Computed values

- SnSb4Se8 (F-43m), (210) surface: r2SCAN+rVV10 surface energy 0.25 J/m²
- Sr2Ca2Bi2O (I4/mmm): HSE06 calculated least direct gap 1.46 eV
- AgZn<sub>2</sub>GaS<sub>4</sub> (103) surface (I-4, No. 82): r2SCAN surface energy 0.56 J/m²
- Hf24Ge7O60(CO4) (P-42m): r2SCAN volume 10.7 Å³ per atom
- Cu<sub>2</sub>SiTe<sub>2</sub>Se (Cmc2<sub>1</sub>, No. 36): r2SCAN+rVV10 energy of formation -0.14 eV per atom
- Zn3BeO4 (I-42m), (103) surface: r2SCAN+rVV10 surface energy 1.69 J/m²
- Mg<sub>8</sub>Al<sub>15</sub>RuO<sub>32</sub> (R-3m, No. 166): r2SCAN calculated band gap 0.87 eV
- Cd<sub>2</sub>Ga<sub>2</sub>Se<sub>5</sub> (P2<sub>1</sub>, No. 4): r2SCAN+rVV10 energy of formation -0.73 eV per atom
- TaNbO4 (I41): r2SCAN bulk modulus 207 GPa
- D019 WIr<sub>3</sub> (10-13) surface (P6<sub>3</sub>/mmc, No. 194): r2SCAN+rVV10 work function 5.01 eV
- Zr6ZnTe2 (P-62m): r2SCAN bulk modulus 115 GPa
- La2Y2O (P4/mmm): r2SCAN net moment 0.00 μB per atom